Compound; System; Theory; Remark; Hf-177 isotropic HFCC [MHz]; Dipolar ¹⁷⁷Hf hyperfine coupling constant T (A∥ = a_iso + 2T) [MHz]
baddeleyite-type HfO₂; point defect N_O, charge 0, spin 1/2, on the O site with 3 Hf at a mean 2.08 Å, about C1 symmetry, nucleus: Hf with 6 O at 2.03 to 2.25 Å and 1 N at 2.18 Å, 2.18 Å from the atom with the most spin; HSE06; "this charge is never the stable one; the isotropic part lacks core polarization"; -18.7; -0.66